Calculated properties

r²SCAN with HSE06 band edges predicts that nitrogen on the tin site (NSn) in MgAgAs-type AuScSn (in the growth environment that most promotes this defect) has a formation energy with Fermi level at valence band top (charge 0) of 5.10 eV and a formation energy with Fermi level at valence band top (charge -1) of 5.13 eV.
DFT-HSE06 predicts that Al on Hf's site in Hf2N2S [P-3m1] has a transition level above valence band (0/-1) of 0.01 eV and a transition level below conduction band (0/-1) of 1.75 eV.
DFT-r2SCAN gives the (001) CuHfNiSi2 surface [I-4m2, no. 119] (terminated by NiCu over Si) a work function of 4.66 eV.
DFT-r2SCAN gives the (0001) surface of LiNO3 [R-3c] (ending in half a plane of Li over NO3, from the bulk band edges) an electron affinity of 2.95 eV.
DFT-HSE06 gives the (100) monoclinic nickel diphosphide surface (terminated by P over Ni, from the bulk band edges) an electron affinity of 4.48 eV.
r²SCAN with HSE06 band edges gives zinc on the copper site (ZnCu) in AlCuMg2Se4 [I-42m, no. 121] (remark: further charges may be stable) a transition level above valence band (+1/-1) of 2.60 eV and a transition level below conduction band (+1/-1) of 0.11 eV.
DFT-HSE06 predicts that a nitrogen–vacancy defect pair (NO–VO) in indium gallium zinc oxide (InGaZnO4) [P2/m, no. 10] (atomically ordered alloy) (remark: the host may rearrange around N_O–v_O(+7); N_O–v_O(+7) may not be converged; N_O(+5) may not be converged) has a binding energy (positive if they attract) (N_O(+5) + v_O(+2) → N_O–v_O(+7)) of -1.73 eV.
DFT-HSE06 gives the (010) NO6Ta3 surface [Cm, no. 8] (terminated by NO6Ta3 over NO6Ta3, from the bulk band edges) an electron affinity of 4.24 eV.
r²SCAN with HSE06 band edges gives arsenic on the sulfur site (AsS) in iridium(IV) sulfide (IrS2) [Pnma, no. 62] (4c site (0.26, 0.25, 0.68), most favorable growth conditions for this defect) a formation energy with Fermi level in mid gap of 0.56 eV.
DFT-r2SCAN predicts that a neutral yttrium vacancy defect (VY) in Cu15Pd2Y2 [R-3m, no. 166] (Y-rich chemical potentials) has a unrelaxed formation energy of 3.96 eV and a change of net moment of 0.0 μB.
DFT-r2SCAN gives the (10-11) surface of plutonium monosulphide (PuS) [R-3m, no. 166] (terminated by S over Pu and, on the other side, terminated by Pu over S) a mean surface energy of 1.62 J/m² and a mean tensile surface stress averaged over directions of 0.0 N/m.
DFT-HSE06 gives N on O's site next to Na on Zn's site in wurtzite ZnO [P63mc] (remark: N_O–Na_Zn(+4) may not be converged) a transition level above valence band (+4/+2) of 0.61 eV and a transition level below conduction band (+4/+2) of 1.92 eV.
r²SCAN with HSE06 band edges predicts that aluminum on the silicon site (AlSi) in As4CdMgSi2 [I-4, no. 82] (Wyckoff site 2b, x = 0, y = 0, z = 0.5, growth conditions minimizing the defect formation energy) has a formation energy with Fermi level at valence band top (charge +1) of 1.49 eV, a formation energy with Fermi level at valence band top (charge 0) of 1.08 eV and a formation energy with Fermi level at valence band top (charge -1) of 1.11 eV.
DFT-r2SCAN predicts that the (11-21) ErPdSn surface [P-62m, no. 189] (terminated by PdSn over Er) has a work function of 4.26 eV.
DFT-HSE06 predicts that fluorine on the oxygen site (FO) in C11H13ClN2O2 [P21, no. 4] (position 2a, x/a = 0.41, y/b = 0.21, z/c = 0.93) has a transition level above valence band (+1/0) of 1.28 eV, a transition level below conduction band (+1/0) of 2.89 eV, a transition level above valence band (0/-1) of 3.50 eV and a transition level below conduction band (0/-1) of 0.67 eV.
r²SCAN+U predicts that the (10-11) surface of SrCoRuO6 [P312] (ending in half a plane of O over 2 O and Ru, from the bulk band edges) has an electron affinity of 6.35 eV.
r²SCAN+rVV10 predicts that the (11-20) surface of Cd4ZnSe5 [R3m] (ending in Cd4ZnSe5 over Cd4ZnSe5) has a tensile surface stress averaged over directions of 0.4 N/m.
r²SCAN with HSE06 band edges predicts that arsenic on the silicon site (AsSi) in barium disilicate (BaSi2O5) [Pnma, no. 62] has a transition level above valence band (+1/-1) of 3.69 eV and a transition level below conduction band (+1/-1) of 2.91 eV.
r²SCAN+rVV10 with HSE06 band edges gives Ga vacancy in MgGa2Se2S2 [R-3m] (remark: further charges may be stable) a unpaired electrons (charge +2) of 1, a unpaired electrons (charge +1) of 0.00, a unpaired electrons (charge -1) of 0.00 and a unpaired electrons (charge -3) of 0.00.
DFT-r2SCAN predicts that LaV3O9 [P21/m] has a nearest neighbours (V–O) of 1.63 Å and a nearest neighbours (La–O) of 2.46 Å.
DFT-r2SCAN gives migration of the nickel interstitial in zinc blende gallium(III) arsenide (q=0) a migration barrier (in all three dimensions) of 0.46 eV.
DFT-r2SCAN gives the (112) CuLa2Pt3Si4 surface [P-4m2, no. 115] (terminated by PtSi over La2PtCuSi2) a tensile surface stress averaged over directions of 1.0 N/m.
DFT-r2SCAN gives the (001) scheelite lutetium orthoniobate surface (terminated by 2 O over LuNb) an outer atoms move out from slab middle (O) of -0.06 Å.
r²SCAN with HSE06 band edges predicts that Ba vacancy in BaSi(PO4)2 [C2/m] has a zero phonon line (electron capture at charge -1) of 5.52 eV, a relaxation energy (electron capture at charge -1) of 1.38 eV, a mean phonon energy (electron capture at charge -1) of 88 meV, a lower bound on the Huang Rhys factor (electron capture at charge -1) of 15.8, a classical barrier to nonradiative capture (electron capture at charge -1) of 3.08 eV and an emission peak if radiative (electron capture at charge -1) of 4.13 eV.